hafnium zirconate (Pc), Fe dopant on a Hf site (Fe_{Hf}), total magnetization (μB): 5 for q = -1, 4 for q = -2 | DD-r2SCAN (remark: such values missed their lab check) | vertical emission energy for recombination of a conduction band electron with the defect in charge state -1 1.45 eV | Franck-Condon photoionization energy for electron release from charge -2 3.47 eV